First-principles data

the transition state of the gas-phase protolysis GeH4 + CH3CH2OH → GeH3OCH2CH3 + H2, singlet path by ωB97X-D3(BJ) => Ge-H distance (breaking bond) 1.94 Å, Ge-H Mayer bond order (breaking bond) 0.48, H-O distance (breaking bond) 1.14 Å, H-O Mayer bond order (breaking bond) 0.51, Ge-O distance (forming bond) 2.00 Å, Ge-O Mayer bond order (forming bond) 0.52
transition state in the aqueous cleavage of the Ge-H bond of Ge(GeH3)(SiH3)2-H (a cluster model of SiGe) by water, 3 further explicit waters, in pure water, direct path with no adduct; at this point: Ge-O forms, Ge-H breaks and H transfer by B3LYP-D4/C-PCM => Ge-H distance (bond to the leaving group) 1.812 Å, magnitude of the imaginary frequency 311 cm-1, Ge-O distance (forming bond) 2.093 Å, angle between the forming bond and the bond to the leaving group 178 degrees